Computed values

A-type La2O3, point defect Mn_La, charge 0, spin 2, about C1 symmetry, nucleus: La with 7 O at 2.36 to 2.75 Å, 4.03 Å from the atom with the most spin, mean of 2 alike | HSE06 (remark: hardly checked against measurements for such a metal; the isotropic part lacks core polarization) | isotropic ¹³⁹La hyperfine coupling a 2.47 MHz | axial ¹³⁹La hyperfine coupling b (A∥ = a + 2b) 0.42 MHz